{"compound": "Rb2IF", "space_group": "P4/nmm", "method": "HSE06", "calculated band gap Eg [eV]": 5.23}
{"compound": "Ba4Pa3VO12", "space_group": "Im-3m", "method": "r²SCAN", "saturation magnetic polarisation Js [T]": 0.14, "spin polarization P at the Fermi energy [%]": 100}
{"compound": "PaYS3", "space_group": "Pnma", "method": "r²SCAN", "Vzz(Y) [×10²¹ V/m²]": -3.36, "Y-site field-gradient asymmetry parameter": 0.77}
{"compound": "WCo2Pt", "space_group": "I-4m2", "method": "r²SCAN", "ħω_p (intraband, unscreened) [eV]": 3.75, "smallest principal value of unscreened ħω_p [eV]": 3.10, "total solar absorptance of an opaque surface [%]": 41, "luminous transmittance T_lum for a 10 nm thin film [%]": 13, "spectral width of the hyperbolic regime [eV]": 0.00, "average interband ε₂ between 800 and 2500 nm": 41}
{"compound": "HgCrO4", "space_group": "Cmcm", "method": "r²SCAN", "mean Bader effective charge QB of Hg [e]": 1.29, "mean Bader effective charge QB of Cr [e]": 2.19, "mean Bader effective charge QB of O [e]": -0.87}
{"compound": "CsLiUTe3", "space_group": "Cmcm", "method": "r²SCAN+rVV10", "electron m* (∥ a) [mₑ]": 1.6, "electron effective mass along the c axis [mₑ]": 3.4, "electron effective mass along [010] [mₑ]": 12}
{"compound": "SrCr4Se8", "space_group": "R-3m", "method": "r²SCAN+rVV10", "11 component of the elastic stiffness tensor in Voigt notation [GPa]": 92.3, "12 component of the elastic stiffness tensor in Voigt notation [GPa]": 33.4, "13 component of the elastic stiffness tensor in Voigt notation [GPa]": 21.7, "33 component of the elastic stiffness tensor in Voigt notation [GPa]": 43.1, "44 component of the elastic stiffness tensor in Voigt notation [GPa]": 15.0, "14 component of the elastic stiffness tensor in Voigt notation [GPa]": -8.4}
{"compound": "FeTaB", "space_group": "Pmma", "method": "r²SCAN", "magnetization M [Bohr magnetons per atom]": 0.00}
{"compound": "CaPdGa2", "space_group": "Cmcm", "method": "r²SCAN", "magnitude of CQ(Pd) [MHz]": 99.9, "highest pure quadrupole resonance frequency of palladium [MHz]": 27.4, "Vzz(Ga) [×10²¹ V/m²]": 5.50, "Ga-site field-gradient asymmetry parameter": 0.29, "magnitude of CQ(Ga) [MHz]": 22.7, "highest pure quadrupole resonance frequency of gallium [MHz]": 11.5}
{"compound": "Cs3Y2Br9", "space_group": "R-3c", "method": "r²SCAN+rVV10", "energy separation ΔE to the next valence band [eV]": 0.06}
{"compound": "Y10Ga3Te3", "space_group": "P-62m", "method": "r²SCAN", "ρ × λ (worst axis) [×10⁻¹⁶ Ω m²]": 45.2}
{"compound": "TaCr2MnO8", "space_group": "Cmmm", "method": "r²SCAN+U shifted to the HSE06 gap", "refractive index for 589 nm light polarised parallel to the a-axis": 2.82, "real part of the refractive index for E ∥ b at 589 nm": 2.43, "index of refraction for c-polarized light (589 nm)": 1.71}